According to PBEsol, V2CoMg in F-43m has a near-Fermi-level density of states (DOS, window half-width ≈ 0.2 eV) of 0.518 states/eV per atom, a mean magnitude of the group velocity on the Fermi surface of 1.708 10⁵ m/s and a spin polarization near the Fermi level of -48.02 %.